## ordered Zr$_{0.8}$Hf$_{0.2}$N (space group R$\bar{3}$m, #166)
SCAN results
remark: doubtful: it includes the strain energy of another functional's geometry
ΔE$_f$: -2.00 eV/atom

## GeSi2N4 (space group Pm), at 6 GPa
DFT-LDA results
harmonic mean of the directional hole effective masses: 1.078 m_e